Simulation summary

When neutral Vac_Te in Al2GeTe (I-42d) (Te-rich chemical potentials) is calculated with r²SCAN+rVV10, the E_f is 3.89 eV.